First-principles data

| formula | symmetry | theory | remark | magnetic moment [μB per atom] |
|---|---|---|---|---|
| Pt₄AsTe₃ | R3̄m | r²SCAN | - | 0.00 |
| B2O3 | P-6 | r²SCAN | - | 0.00 |
| Sr2CdS2F2 | P42/nmc | r²SCAN | - | 0.00 |
| GdSeI | Pmmn | r²SCAN+rVV10 | - | 0.00 |
| Mg₂GeSe₄ | I4̄ | r²SCAN+rVV10 | - | 0.00 |
| TaWCN | Pmm2 | r²SCAN | - | 0.00 |
| Cs₂Li₆Sb₂Te | R3̄m | r²SCAN+rVV10 | - | 0.00 |
| PaZr₄Ti₂MoSe₁₆ | C2/m | r²SCAN+rVV10 | the magnetic order is undecided | 0.12 |
| NaLi₂Sc₄W₅Co₂ | P4/mmm | r²SCAN | the magnetic order is undecided | 0.04 |
| ZrGa₂Al | I4̄m2 | r²SCAN | - | 0.00 |
| CsCa3Nb4O13 | Pmc21 | r²SCAN | - | 0.00 |
| Y9Pd6H | R3 | r²SCAN | - | 0.00 |